Computed values

monoclinic CrTi2VO8 (chromium titanium vanadium oxide) [#5] was studied in r2SCAN, where its enthalpy of formation equals -2.85 eV/atom.
monoclinic Sc2FeSi2 (scandium iron silicide) [#12] (no spin) was studied in r2SCAN, where its enthalpy of formation equals -0.70 eV/atom.
Within r2SCAN+rVV10, Rb3(OH)3·2H2O [Pm] is found to have an enthalpy of formation of -1.34 eV/atom.
Within r2SCAN, tetragonal Sr2CaBN3 [#123] is found to have an enthalpy of formation of -1.14 eV/atom.
CsSrBr3 [Cmcm] was studied in optB86b-vdW, where its enthalpy of formation equals -2.09 eV/atom.
monoclinic Cu3Be2I7 (copper beryllium iodide) [#5] (no spin) was studied in HSE06+D3, where its enthalpy of formation equals -0.41 eV/atom.
Within r2SCAN, tetragonal CsLiMgI4 (cesium lithium magnesium iodide) [#82] is found to have an enthalpy of formation of -1.43 eV/atom.
Within r2SCAN+U, cubic LiLa2MnO6 (lithium lanthanum manganese oxide) [#225] is found to have an enthalpy of formation of -2.82 eV/atom.
Within r2SCAN, monoclinic NaFe4Au3O12 (sodium iron gold oxide) [#9] is found to have an enthalpy of formation of -1.04 eV/atom.
Within PBE, Ag3F13 [P-1] is found to have an enthalpy of formation of -0.71 eV/atom.
Within r2SCAN+rVV10, K2Y4Cu4Se9 [C2/m] is found to have an enthalpy of formation of -1.51 eV/atom.
tetragonal intermetallic Ni2CuZn [#139] was studied in r2SCAN+rVV10, where its enthalpy of formation equals -0.10 eV/atom.
Cr2SeS2 [C2/c] was studied in r2SCAN, where its enthalpy of formation equals -0.96 eV/atom.
monoclinic LiInS2 (lithium indium sulfide) [#8] was studied in r2SCANh, where its enthalpy of formation equals -1.14 eV/atom.
Within PBE, HoTl3 [Pm-3m] is found to have an enthalpy of formation of -0.20 eV/atom.
rhombohedral intermetallic HfV2 [#166] was studied in PBE, where its enthalpy of formation equals 0.02 eV/atom.
tetragonal LuPaAs2 (lutetium protactinium arsenide) [#129] was studied in r2SCAN, where its enthalpy of formation equals -1.43 eV/atom.
orthorhombic NaAuS (sodium gold sulfide) [#70] was studied in r2SCAN, where its enthalpy of formation equals -0.79 eV/atom.
Lu2Cd2O5 [Cmcm] was studied in HSE06, where its enthalpy of formation equals -2.42 eV/atom.
rhombohedral MgAl2S4 (magnesium aluminum sulfide) [#160] was studied in r2SCAN+rVV10, where its enthalpy of formation equals -1.23 eV/atom.
Na3H2(BH4) [Cmc21] was studied in r2SCAN, where its enthalpy of formation equals -0.32 eV/atom.
hexagonal RbNiCl3 (rubidium nickel chloride) [#194] was studied in PBE, where its enthalpy of formation equals -1.23 eV/atom.
Within r2SCAN, rhombohedral U3AsP3 [#161] is found to have an enthalpy of formation of -1.18 eV/atom.
Within r2SCAN, rhombohedral CuPdF6 (copper palladium fluoride) [#148] is found to have an enthalpy of formation of -1.61 eV/atom.